Computed values

HSE06 predicts that vacancy-assisted diffusion of substitutional zirconium on gallium sites in GaN (charge state -2) (remark: this method missed its lab check) has a ΔEm for three-dimensional migration of 2.65 eV.
HSE06 gives Na_i diffusion in Si (charge state +1) a ΔEm for 3D migration of 1.18 eV.
RPA+ on r²SCAN's orbitals predicts that Ti_i diffusion in zinc-blende BAs (charge state +1, unpaired electrons: 3) (remark: If the spin changes on the way, to 1 unpaired electrons, the barrier in r2SCAN could be as low as 2.75 eV; If the spin changes on the way, to 1 unpaired electrons, the barrier in HSE06 could be as low as 2.76 eV; this method missed its lab check) has a ΔEm for three-dimensional migration of 3.37 eV.
HSE06 predicts that Cr_i diffusion in AlN (charge state +3, unpaired electrons: 3) (remark: this method missed its lab check) has an E_mig (within the (0 0 1) plane) of 2.36 eV.
RPA+ on HSE06's orbitals predicts that F_i diffusion in tetragonal ZrO2 (charge state -1) (remark: With this defect the whole of the smaller supercell can distort from the tetragonal structure, and fall in r2SCAN by 0.4 eV; this method missed its lab check) has a ΔEm for three-dimensional migration of 1.34 eV.
RPA+ on HSE06's orbitals gives Be_i diffusion in β-Ga2O3 (charge state +2) (remark: this method missed its lab check) an activation energy for migration along [0 1 0] of 0.85 eV.
r2SCAN gives Pt_i diffusion in corundum Al2O3 (charge state +2, unpaired electrons: 2) (remark: If the spin changes on the way, to 0 unpaired electrons, the barrier in r2SCAN could be as low as 1.50 eV; If the spin changes on the way, to 0 unpaired electrons, the barrier in HSE06 could be as low as 1.47 eV; this method missed its lab check) a ΔEm for three-dimensional migration of 2.58 eV.
r2SCAN gives Be_i diffusion in bixbyite In2O3 (charge state +2) (remark: this method missed its lab check) a ΔEm for three-dimensional migration of 1.65 eV.
r2SCAN predicts that interstitial vanadium diffusion in Ge (charge state +1, unpaired electrons: 4) has a ΔEm for three-dimensional migration of 0.66 eV.
RPA+ on r²SCAN's orbitals gives Ar_i diffusion in 3C-SiC (charge state 0) (remark: this method missed its lab check) a ΔEm for three-dimensional migration of 1.62 eV.
HSE06 on a learned potential's paths gives Na_i diffusion in AlMgNa2F7 weberite (ion charge: 1, path: the easiest) an activation energy for migration of 0.16 eV.
HSE06 gives Ru_i diffusion in wurtzite BeO (charge state +1, unpaired electrons: 1) an E_mig within the (0 0 1) plane of 1.25 eV.
RPA+ on HSE06's orbitals gives zinc vacancy hopping in ZnO (charge state -2) (remark: not checked against measurements) an energy barrier of the second-shortest elementary jump (3.24 Å) of 1.07 eV.
r2SCAN predicts that C_i diffusion in zinc-blende BN (charge state +2) has a ΔEm for 3D migration of 1.47 eV.
RPA+ on r²SCAN's orbitals predicts that Al_i diffusion in ZnSe (charge state +3) (remark: In r2SCAN a form with the displaced host atom further from the guest, or the host further rearranged, lies up to 0.2 eV below the lowest compact form; this method missed its lab check) has a ΔEm for three-dimensional migration of 1.67 eV.
r2SCAN gives vacancy-assisted diffusion of substitutional nickel on tantalum sites in WC-type TaN an E_mig within the (0 0 1) plane of 2.81 eV, an energy at the top of the highest solute-atom jump of 1.55 eV and a migration barrier ΔEm in all three dimensions (upper limit) of 3.90 eV.
HSE06 gives Hf migration by the interstitial mechanism in GeO2 (space group P42/mnm) (rutile, charge +2) (remark: At the lowest form or the saddle a carrier is only weakly bound, and spreads over much of the supercell) an E_mig within the (0 0 1) plane of 3.35 eV.
r2SCAN predicts that Na_i diffusion in β-Si3N4 (charge state +1) has a migration barrier Em in the [0 0 1] direction of 0.01 eV.
HSE06 on a learned potential's paths gives Mg_i diffusion in tetragonal MgF2 (ion charge: 2, path: the easiest) an activation energy for migration of 0.44 eV.
CCSD(T) embedded in RPA+ predicts that vacancy-assisted diffusion of substitutional nitrogen on oxygen sites in anatase TiO2 (charge state +1) (remark: The lowest form's or the saddle's largest moves, in the smaller cell and then in HSE06, add up to over 0.8 Å, so HSE06's value is less sure; this method missed its lab check) has an activation energy for migration along [0 1 0] of 1.64 eV.
r2SCAN predicts that Hf_i diffusion in garnet Al5Y3O12 (charge state +2) has a ΔEm for 3D migration of 2.40 eV.
RPA+ on r²SCAN's orbitals gives N migration by the interstitial mechanism in MgO (rock-salt, charge +1, unpaired electrons: 2) (remark: this method missed its lab check) a ΔEm for three-dimensional migration of 2.41 eV.
r2SCAN gives Ag_i diffusion in fluorite-type CaF2 (charge state +1) (remark: r2SCAN's barrier changed by -0.33 eV from the smaller supercell to the larger, so it may not be converged in the cell's size) a ΔEm for 3D migration of 2.12 eV.
HSE06 gives vacancy-assisted diffusion of substitutional carbon on oxygen sites in bixbyite Y2O3 (charge state -2) (remark: At the highest saddle the closed shell isn't the lowest electronic state) a ΔEm for 3D migration of 2.51 eV and an energy at the top of the highest solute-atom jump of 2.38 eV.